{"compound": "MoO6W", "space_group": "#160", "system": "(0001)-plane biaxial strain: -0.5%", "method": "DFT (PBEsol)", "remark": "doubtful", "hole mass (harmonic mean over directions) [m_e]": 1.712}
{"compound": "CoLaPtSi2", "space_group": "#129", "method": "DFT (r2SCAN)", "density [g/cm³]": 8.644, "mean distance to the nearest neighbour [Å]": 2.549, "lattice constant a [Å]": 4.211, "lattice constant c [Å]": 9.728, "mean distance from the Co site to its 4 nearest neighbours [Å]": 2.353}
{"compound": "In2S2Se3", "space_group": "#8", "method": "r²SCAN+D3(BJ)", "mean electron mass [electron masses]": 0.23}
{"compound": "CaGe4LaNi4", "space_group": "#123", "method": "optB86b-vdW+SOC", "computed band gap [eV]": 0.00}
{"compound": "Ba4CuPdSi6", "space_group": "#42", "method": "DFT (PBEsol)", "density [g/cm³]": 4.995, "mean distance to the nearest neighbour [Å]": 2.737, "lattice constant a [Å]": 8.341, "lattice constant b [Å]": 9.815, "lattice constant c [Å]": 14.42, "mean distance from the Pd site to its 3 nearest neighbours [Å]": 2.415}
{"compound": "Ta5VCr2", "space_group": "I4/mmm", "system": "+4.5% biaxial strain in the (110) plane", "method": "r²SCAN+rVV10+SOC", "computed band gap [eV]": 0.00}
{"compound": "La2Pd2Tl", "space_group": "P4/mbm", "system": "at 4.5 GPa", "method": "MACE-MPA-0 (machine-learned potential)", "volume [Å³ per atom]": 23.9}
{"compound": "Ge2Ta2W", "space_group": "#127", "method": "DFT (r2SCAN)", "computed band gap [eV]": 0.00}
{"compound": "Al2CuNi", "space_group": "#123", "method": "PET-OMat-S (machine-learned potential)", "remark": "without LO-TO splitting", "top optical phonon [cm⁻¹]": 346}
{"compound": "AlNbPd2", "space_group": "#194", "system": "with the lattice vectors of HfPd2Al", "method": "DFT (PBEsol)", "density of states within about 0.2 eV of the Fermi level [states/eV per atom]": 0.751}
{"compound": "As3Mg2Ni10P", "space_group": "#5", "system": "(010)-plane biaxial strain: +1.5%", "method": "hybrid DFT (HSE06)", "density of states within about 0.4 eV of the Fermi level [states/eV per atom]": 0.390, "energy relative to the unstrained cell [meV/atom]": 3.327, "mean in-plane stress, positive in tension [GPa]": 2.692}
{"compound": "Ba2GeMg6Si2", "space_group": "#8", "method": "DFT (r2SCAN)", "volume [Å³ per atom]": 26.0}
{"compound": "La4Ru4AlGa", "space_group": "C2", "system": "+2.4% biaxial strain in the (100) plane", "method": "DFT (PBEsol)", "density of states within about 0.2 eV of the Fermi level [states/eV per atom]": 0.569, "energy relative to the unstrained cell [meV/atom]": 6.710, "mean in-plane stress, positive in tension [GPa]": 2.208}
{"compound": "ScInAl2N4", "space_group": "P3m1", "system": "-3% uniaxial strain along [0001], other dimensions held", "method": "DFT (PBEsol)", "computed smallest direct gap [eV]": 1.867}
{"compound": "Ta2Pt2SiGe", "space_group": "Pm", "method": "r²SCAN+rVV10", "energy of formation [eV per atom]": -0.47}
{"compound": "Mg4O5Sr", "space_group": "#12", "system": "(001)-plane biaxial strain: +4.5%", "method": "DFT (r2SCAN)", "remark": "doubtful", "energy relative to the unstrained cell [meV/atom]": 27.30}